Simulation summary

- a-SiO2 slab with 4.1 surface OH per nm², reaction O-H* + Mo(NtBu)2(NMe2)2 → O-Mo(NtBu)(NHtBu)(NMe2)2* (Mo(NtBu)2(NMe2)2 = bis(tert-butylimido)bis(dimethylamido)molybdenum), 1.45 nm² cell, gas at 10 Pa: transition-state theory on r²SCAN+rVV10 (remark: this method missed its lab check on sticking probabilities; a lower path may exist; one patch of a glass that a learned potential made; the adsorbed and transition states count from slightly different forms of the surface; the reference surface relaxed to a lower form; the slab has a lower form; with estimated vibrations) log10 of the forward prefactor in s⁻¹ at 250 °C, with the adsorbed state as the initial state 9.3, base-10 logarithm of the unimolecular rate constant from the adsorbed state in s⁻¹ at 250 °C 8.7
- Ru (0001), bare, reaction [C2H5O]* + HfCp(NMe2)3 → NMe2* + [C2H5O]Hf(C5H5)(NMe2)2 (HfCp(NMe2)3 = (cyclopentadienyl)tris(dimethylamido)hafnium) at a full inhibitor layer of ethanol (bound by EtOH → C2H5O* + ½ H2; 5.7 per nm²), 1.57 nm² cell, gas at 10 Pa: transition-state theory on r²SCAN+rVV10 (remark: not checked against measurements; a lower path may exist; an inhibitor lifts off the surface, over an unknown barrier; from a constrained structure, not a true saddle; with estimated vibrations) log10 of the forward prefactor in s⁻¹ at 250 °C, with the adsorbed state as the initial state 8.4, base-10 logarithm of the unimolecular rate constant from the adsorbed state in s⁻¹ at 250 °C -6.0
- bare W(110), reaction Hf(MeCp)2Me(OMe) → Hf(MeCp)2(OMe)* + Me* (Hf(MeCp)2Me(OMe) = methoxo(methyl)bis(methylcyclopentadienyl)hafnium) at a full inhibitor layer of acetic acid (bound by AcOH → C2H3O2* + ½ H2; 7.4 per nm²), 1.48 nm² cell, gas at 10 Pa: transition-state theory on r²SCAN+rVV10 (remark: not checked against measurements; from a constrained structure, not a true saddle; with estimated vibrations) log10 of the forward prefactor in s⁻¹ at 250 °C, with the adsorbed state as the initial state 9.7, base-10 logarithm of the unimolecular rate constant from the adsorbed state in s⁻¹ at 250 °C -58.6
- a-Al2O3 slab with 7.2 surface OH per nm², reaction O-H* + MoCl5 → O-MoCl4* + HCl at a full inhibitor layer of benzenethiol (bound by PhSH + OH* → C6H5S* + H2O; 2.7 per nm²), 1.11 nm² cell, gas at 10 Pa: transition-state theory on r²SCAN+rVV10 (remark: not checked against measurements; from a constrained structure, not a true saddle; one patch of a glass that a learned potential made; the slab has a lower form; with estimated vibrations) log10 of the forward prefactor in s⁻¹ at 400 °C, with the adsorbed state as the initial state 13.2, base-10 logarithm of the unimolecular rate constant from the adsorbed state in s⁻¹ at 400 °C 1.4
- amorphous Si3N4 with 4.3 NH2 and 4.3 NH per nm², reaction [C5H9O2]* + Ru(EtCp)2 → EtCp* + [C5H9O2]Ru(EtCp) (Ru(EtCp)2 = bis(ethylcyclopentadienyl)ruthenium) at a full inhibitor layer of pivalic acid (bound by tBuCOOH + NH2* → C5H9O2* + NH3; 3.4 per nm²), less one molecule per cell,, 1.16 nm² cell, gas at 10 Pa: transition-state theory on r²SCAN+rVV10 (remark: not checked against measurements; from a constrained structure, not a true saddle; its edge-sharing tetrahedra may be unusually reactive; one patch of a glass that a learned potential made; the slab has a lower form; with estimated vibrations) log10 of the forward prefactor in s⁻¹ at 250 °C, with the adsorbed state as the initial state 12.9, base-10 logarithm of the unimolecular rate constant from the adsorbed state in s⁻¹ at 250 °C -47.7
- TiN (100), bare, reaction APTES → C9H22NO3Si* + H* (by N-H scission, with the H going to the surface's N; APTES = (3-aminopropyl)triethoxysilane), 1.16 nm² cell, gas at 10 Pa: transition-state theory on r²SCAN+rVV10 (remark: this method missed its lab check on sticking probabilities; crowded by its periodic images; with estimated vibrations) log10 of the forward prefactor in s⁻¹ at 250 °C, with the adsorbed state as the initial state 14.6, base-10 logarithm of the unimolecular rate constant from the adsorbed state in s⁻¹ at 250 °C 0.9